DFT results

| Formula | Symmetry | System | Functional | Remark | Result | experimental value |
|---|---|---|---|---|---|---|
| CoFe | - | (110) film, about 10 Å thick, with Mo for the outermost Fe | r2SCAN meta-GGA | - | net magnetization 1.81 Bohr magnetons per atom | - |
| L12 Ni$_{3}$Pt(111) slab | Pm-3m | film 6.3 angstroms in thickness | PW91 | doubtful | density of electronic states g(E) within roughly 0.2 eV on either side of the Fermi level 1.808 states/eV per atom | - |
| Fe$_{3}$Sn | - | (0001)-oriented slab, t ≈ 8 Å, outermost Sn atoms replaced with Si | r2SCAN meta-GGA | - | work function φ 4.65 eV | - |
| wurtzite magnesium telluride(11-20) slab | - | film 9.1 angstroms in thickness | r2SCAN meta-GGA | - | surface energy per unit area 0.35 J/m² | - |
| GeO$_{7}$Sc$_{2}$Si | Cm | - | MACE-MPA-0 (machine-learned potential) | - | modulus of rigidity (Hill average) 59.84 GPa; isotropic Young's modulus in the Voigt–Reuss–Hill (VRH) scheme 158.2 GPa; maximum phonon frequency at Γ (simulation cell) 1013 cm^-1; Hill-averaged Poisson ratio 0.322; longitudinal wave speed c$_{L}$ in a polycrystal 7.852 km s⁻¹; shear sound speed (polycrystalline) 4.022 km s⁻¹ | - |
| CaRuO$_{3}$ (calcium ruthenium trioxide) | Pnma | - | HSE06 hybrid DFT | - | maximum local spin moment 1.187 μB | - |
| YCo2B2 | I4/mmm | (101) surface, 6.6 Å film | DFT (PBE) | - | surface energy per unit area 2.44 J/m² | - |
| β-AlGaO$_{3}$(001) slab | - | film 11.2 angstroms in thickness | HSE06@PBE | - | EA 5.25 eV | - |
| Ga$_{3}$Ti | Pm-3m | neutral Ga antisite on the Ti site, 32-atom cell, Ga-rich growth conditions | r2SCAN meta-GGA | doubtful | E$_{f}$ 1.07 eV | - |
| fcc cobalt(111) slab | - | film 10.2 angstroms in thickness | DFT (PBE) | - | mean distance to the closest neighbouring atom 2.458 angstrom; film thickness (nucleus to nucleus) 8.075 angstrom; minimum interatomic distance 2.448 angstrom | - |
| InS (indium monosulfide) | P6$_{3}$/mmc | freestanding sheet, 2-layer slab | DFT-LDA | - | calculated direct band gap 1.416 eV | bulk InS (β, orthorhombic): smallest direct gap 2.58 eV |
| GaSe (gallium selenide) | P6$_{3}$/mmc | (10-10) surface, film 13.1 angstroms in thickness | DFT-LDA | doubtful: it includes the strain energy of another functional's geometry | surface energy per unit area 0.55 J/m² | - |
| r-boron nitride | - | freestanding sheet, 5-layer slab | DFT-LDA | doubtful | EA 1.81 eV | BN (cubic, F-43m): electron affinity -0.3 eV |
| Sb2Se3 | - | sheet | DFT-LDA | - | ionisation energy 5.24 eV | - |
| Cu5NiO8 | R-3m | - | DFT (PBE) | - | density of electronic states g(E) within roughly 0.4 eV on either side of the Fermi level 0.743 states/eV per atom; degree of spin polarisation around E$_{F}$ 9.50 %; maximum local spin moment 0.529 μB; energy relative to the composition-weighted average of Ni$_{3}$O$_{4}$ and Cu$_{3}$O$_{4}$ in their Fd-3m forms -38.63 meV per atom | - |
| AlRu$_{2}$Ta(110) slab | P4/mmm | film 6.5 angstroms in thickness | DFT (PBEsol) | - | work function φ 4.76 eV | - |
| AuPd(10-10) slab | R-3m | film 5.7 angstroms in thickness | DFT (PBEsol) | - | mean distance to the closest neighbouring atom 2.726 angstrom; film thickness (nucleus to nucleus) 4.851 angstrom; minimum interatomic distance 2.668 angstrom | - |
| Mg$_{2}$N$_{2}$Sr(11-20) slab | P-3m1 | film 5.5 angstroms in thickness | DFT (PBEsol) | doubtful: the gap is so narrow that the bands may be crossed or inverted | calculated bandgap energy 0.03 eV | - |
| Mo (molybdenum) | Im-3m | - | BLYP | - | density of electronic states g(E) within roughly 0.2 eV on either side of the Fermi level 0.691 states/eV per atom; average Fermi velocity 7.493 10⁵ m/s | - |
| Bi$_{2}$GaSbTe$_{6}$ | Cm | - | DFT-LDA | - | atomic volume 32.2 Å³ per atom | - |
| Nb2Mo2Ge3Si5 | Amm2 | neutral Si vacancy (next to 1 Ge, 3 Mo, 2 Nb and 4 Si), 36-atom cell | DFT (PBEsol) | - | density of electronic states g(E) within roughly 0.4 eV on either side of the Fermi level 0.412 states/eV per atom | - |
| Ge$_{3}$Si$_{11}$ | Cm | - | r2SCAN0 | - | calculated widest DOS gap near the Fermi level E$_{F}$ 1.763 eV; calculated gap between the highest occupied and lowest unoccupied levels 1.763 eV | - |
| As$_{2}$Ga$_{2}$In$_{4}$P$_{3}$Sb | Cm | - | PBE+rVV10L | - | calculated bandgap energy 0.00 eV | - |
| SnSi2CGe2 | Cm | Bi substituting for Sn (next to 2 C), 16.7% Bi | r2SCAN meta-GGA | - | lattice constant a 16.59 angstrom; b-axis length 3.799 angstrom; cell length c 7.586 angstrom; doped-site bond distance d$_{avg}$, averaged over the 2 nearest neighbours 2.363 angstrom; ΔV/V (per-atom volumes) 1.069 % | - |